First-principles data

Co4Ge2Sc (P42/mnm); r2SCAN; d ln μ/d ln V of the magnetic moment μ: 1.20; bulk modulus: 152 GPa
CoSn2Y2 (C2/m); r2SCAN; d ln μ/d ln V of the magnetic moment μ: 1.69; bulk modulus: 76.3 GPa
Mn5Si (Cmmm); r2SCAN; d ln μ/d ln V of the magnetic moment μ: 0.95; bulk modulus: 91.5 GPa
TiCo3B2 (P6/mmm); r2SCAN; d ln μ/d ln V of the magnetic moment μ: 2.70; bulk modulus: 260 GPa
Ba3NbO9Ti2 (P-3m1); r²SCAN+U; d ln μ/d ln V of the magnetic moment μ: 5.96; bulk modulus: 172 GPa
Ta4MnSi (P4/mcc); r2SCAN; d ln μ/d ln V of the magnetic moment μ: 2.30; bulk modulus: 208 GPa
Co4CuTi3 (R-3m); r2SCAN; d ln μ/d ln V of the magnetic moment μ: 2.36; bulk modulus: 166 GPa
FeMo2Ta3 (P4/mmm); r2SCAN; d ln μ/d ln V of the magnetic moment μ: 3.12; bulk modulus: 224 GPa
Co2Ga2Ir2MnTi (P-4m2); r2SCAN; d ln μ/d ln V of the magnetic moment μ: 0.99; bulk modulus: 205 GPa
Sr3BiO6 (P21/c); r2SCAN; d ln μ/d ln V of the magnetic moment μ: 0.25; bulk modulus: 92.9 GPa
ordered Sc5As1.5P1.5 (P-62m); r2SCAN; d ln μ/d ln V of the magnetic moment μ: 1.49; bulk modulus: 98.4 GPa
Hf4Rh3Ti (Pmmm); r2SCAN; d ln μ/d ln V of the magnetic moment μ: 1.20; bulk modulus: 162 GPa
B2LaMn2 (I4/mmm); r2SCAN; d ln μ/d ln V of the magnetic moment μ: 0.73; bulk modulus: 114 GPa
Ag2GaInLa4 (R-3m); r2SCAN; d ln μ/d ln V of the magnetic moment μ: -2.34; bulk modulus: 52.2 GPa
B4Fe5Zr2 (Fmmm); r2SCAN; d ln μ/d ln V of the magnetic moment μ: 1.97; bulk modulus: 182 GPa
MnRh4AuGa2 (P4/mmm); r2SCAN; d ln μ/d ln V of the magnetic moment μ: 0.47; bulk modulus: 200 GPa